Simulation summary

When the $\mathrm{O_{N}}$-$\mathrm{Ge_{Al}}$ complex in wurtzite AlN (Cs-symmetric defect, net charge 0) is calculated with HSE06 at r2SCAN's lattice, the ⟨d(O–Al)⟩ over 3 Al neighbors of the defect O is 1.802 Å.